DFT results

When BaCeCuTe$_{3}$ (Cmcm) is calculated with r2SCAN+rVV10, the formation energy per atom is -1.48 eV/atom. We ran r2SCAN meta-GGA on Zr$_{2}$Au$_{4}$Al$_{3}$ (Cmce) and found that its formation energy per atom is -0.57 eV/atom. When CaEuFeSbO6 (Pm) is calculated with r2SCAN+U, the formation energy per atom is -2.47 eV/atom. When LiPb$_{2}$InBr$_{6}$ (R3) is calculated with r2SCAN+rVV10, the formation energy per atom is -1.06 eV/atom. When Sr$_{6}$NiAg (P$\bar{3}$1c) is calculated with r2SCAN meta-GGA, the formation energy per atom is -0.04 eV/atom. When Ti$_{5}$Pt$_{3}$O (P6$_{3}$/mcm) is calculated with r2SCAN meta-GGA, the formation energy per atom is -1.38 eV/atom. We ran r2SCAN+U on LiAgPuF$_{6}$ (P$\bar{3}$1c) and found that its formation energy per atom is -3.06 eV/atom. We ran r2SCAN meta-GGA on LaSc$_{5}$Mg$_{4}$ (P4/mmm) and found that its formation energy per atom is -0.01 eV/atom. We ran r2SCAN+rVV10 on C$_{8}$H$_{15}$N$_{3}$O$_{2}$S (P$\bar{1}$) and found that its formation energy per atom is -0.30 eV/atom. When AcPtI (P$\bar{3}$m1) is calculated with r2SCAN+rVV10, the formation energy per atom is -1.45 eV/atom. When C6H14N2O10 (P-1) is calculated with r2SCAN+rVV10, the formation energy per atom is -0.58 eV/atom. When Pd4AgAu5 (P4/mmm) is calculated with r2SCAN meta-GGA, the formation energy per atom is -0.09 eV/atom.